DFT results

* second intermediate species formed when an aqueous H2PO4⁻ ion breaks the tantalum–oxygen bond of the Ta2O5 model compound TaO(OH)2-OTaO(OH)2, 3 further explicit waters, etchant at 1 mol/L, a path on which the metal first binds the new group; at this point: with the bond whole and a new group other than water on the metal: B3LYP-D4/C-PCM Ta–O_LG distance (LG: leaving group) 2.142 Å
* transition state for anionic OH⁻ cleavage of the Ta-O bond in the Ta2O5 model cluster TaO(OH)2-OTaO(OH)2, in aqueous solution, no further explicit waters, etchant at 1 mol/L, hydrolysis; at this point: Ta-O breaks: B3LYP-D4/C-PCM Ta–O_LG distance (LG: leaving group) 2.968 Å, imaginary frequency magnitude 61 cm⁻¹
* post-reactive complex for TaH3(CH3O)2 + AlH3 → TaH4(CH3O) + AlH2(CH3O) (ligand exchange, gas phase), singlet: ωB97X-D3(BJ) Ta-O bond length (bond that breaks during the reaction) 2.05 Å, tantalum-oxygen bond order from Mayer analysis for the bond that the reaction breaks 0.61, Al-H bond length (bond that breaks during the reaction) 1.68 Å, aluminum-hydrogen bond order from Mayer analysis for the bond that the reaction breaks 0.57, Ta–H separation for the bond created by the reaction 2.00 Å, Mayer bond order of the Ta–H bond formed in the reaction 0.37
* third intermediate in the aqueous cleavage of the Ta-O bond of TaO(OH)2-OTaO(OH)2 (a cluster model of Ta2O5) by HF2⁻ with NH4⁺, 3 further explicit waters, etchant at 1 mol/L, its parts already together, a path on which the metal first binds the new group; at this point: with the bond whole and a new group other than water on the metal: B3LYP-D4/C-PCM Ta–O_LG distance (LG: leaving group) 2.100 Å
* protolytic elimination of HCl from Ta(OH)2Cl3 + H2O to form Ta(OH)3Cl2 in the gas phase: ωB97X-D3(BJ) length of the newly formed Ta–O bond in the first product 1.85 Å, Mayer bond order (MBO) of the newly formed Ta–O bond in the first product 1.20, charge on Ta in the first product from Hirshfeld population analysis 0.80 e, length of the newly formed H–Cl bond in the second product 1.28 Å, Mayer's bond order for the new hydrogen-chlorine bond in the second-listed product 0.99